Calculated properties

Mn substituting for Ni at the Σ3 (111)[1-10] symmetric tilt grain boundary in CsCl-type NiAl (most stable site, one solute atom per 0.57 nm²) was studied in r2SCAN, where its minimum Mn-Al distance from the solute equals 2.55 Å, its minimum Mn-Ni distance from the solute equals 2.67 Å, its Bader charge on the Mn solute atom equals -0.29 e, its atomic magnetic moment of the Mn solute, Hirshfeld partitioning equals 3.20 μ_B and its Mn solute Voronoi volume equals 12.4 Å³.